First-principles data

SiI adspecies on the Si termination of tetragonal MoSi2(112)
functional: rev-vdW-DF2
remark: the surface itself rearranges; some starts fell apart, so it may be short-lived
shortest bond from adsorbate Si to surface Si: 2.40 Å
shortest bond from adsorbate Si to surface Mo: 2.66 Å
Si-I bond length within the adsorbate: 2.50 Å

SiH3(NiPr2) on unpassivated NiSi(010) in Pnma notation (short axis = b), 0.89 intact molecules per nm²
functional: r2SCAN+rVV10
remark: the thin slab distorts; the surface is metastable, as it has a lower form
shortest bond from adsorbate Si to surface Si: 2.62 Å
shortest bond from adsorbate Si to surface Ni: 2.19 Å
shortest bond from adsorbate N to surface Si: 2.17 Å
shortest bond from adsorbate H to surface Ni: 1.57 Å
largest change in Si-H bond length on adsorption: 0.242 Å
largest change in Si-N bond length on adsorption: 0.130 Å